transition-state theory on optB88-vdW//r2SCAN+rVV10 gives MoO2Cl2 adsorbed on a full inhibitor layer of 2,2,6,6-tetramethyl-3,5-heptanedione (enol) (bound by Hthd + OH* → C11H19O2* + H2O; 1.4 per nm²) on amorphous SiO2 with 4.1 OH per nm² (1.45 nm² cell) (remark: not checked against measurements; one patch of a glass that a learned potential made; the reference layer relaxed to a lower form; the slab has a lower form; with estimated vibrations) an Arrhenius E$_a$ for molecular desorption at 400 °C of 0.67 eV, a log10 of the molecular desorption rate constant in s⁻¹ at 250 °C of 11.1 and a log10 of the molecular desorption rate constant in s⁻¹ at 400 °C of 12.6. transition-state theory on r2SCAN+rVV10 gives bis(ethylcyclopentadienyl)ruthenium adsorbed on a full inhibitor layer of acetic acid (bound by AcOH + NH2* → C2H3O2* + NH3; 4.3 per nm²) on amorphous Si$_3$N$_4$ surface with 4.3 NH$_2$ nm⁻² and 4.3 NH nm⁻² (1.16 nm² cell) (remark: not checked against measurements; one patch of a glass that a learned potential made; the slab has a lower form; with estimated vibrations) an Arrhenius E$_a$ for molecular desorption at 250 °C of 0.74 eV, a log10 of the attempt frequency for molecular desorption in s⁻¹ at 250 °C of 18.2, a log10 of the molecular desorption rate constant in s⁻¹ at 150 °C of 9.4, a log10 of the molecular desorption rate constant in s⁻¹ at 250 °C of 11.1 and a log10 of the molecular desorption rate constant in s⁻¹ at 350 °C of 12.2. transition-state theory on r2SCAN+rVV10 gives MoCl5 adsorbed on a full inhibitor layer of aniline (bound by aniline → C6H6N* + ½ H2; 2.0 per nm²) on clean tungsten (110) surface (1.48 nm² cell) (remark: not checked against measurements; with estimated vibrations) an Arrhenius E$_a$ for molecular desorption at 400 °C of 4.04 eV, a log10 of the attempt frequency for molecular desorption in s⁻¹ at 400 °C of 18.7, a log10 of the molecular desorption rate constant in s⁻¹ at 250 °C of -20.3, a log10 of the molecular desorption rate constant in s⁻¹ at 400 °C of -11.6 and a log10 of the molecular desorption rate constant in s⁻¹ at 550 °C of -6.1. transition-state theory on optB88-vdW//r2SCAN+rVV10 predicts that tetrakis(dimethylamido)titanium adsorbed on clean ruthenium (0001) surface (1.01 nm² cell) (remark: not checked against measurements; crowded by its periodic images) has an Arrhenius E$_a$ for molecular desorption at 250 °C of 2.97 eV, a log10 of the molecular desorption rate constant in s⁻¹ at 150 °C of -11.5, a log10 of the molecular desorption rate constant in s⁻¹ at 250 °C of -4.8, a log10 of the molecular desorption rate constant in s⁻¹ at 350 °C of -0.2 and a log10 of the molecular desorption rate constant in s⁻¹ at 450 °C of 3.1.